Simulation summary

N8 Nb3 Ti5 (P-1), vanadium atom occupying a Nb lattice site (site 1 of 2), sublattice concentration 1/6 by DFT-PBEsol → N(E) within ~0.4 eV of EF 0.455 states/eV per atom, spin polarization near the Fermi level 2.14 %, net magnetic moment of the simulation cell (spin only) 0.458 μ_B, largest local spin magnetic moment μ_spin 0.441 μ_B
Ba2 Cu1 Ga3 Ge4 (C222), Si atom occupying a Ga lattice site (4-fold site), sublattice concentration 1/9 by DFT-PBEsol → N(E) within ~0.4 eV of EF 0.318 states/eV per atom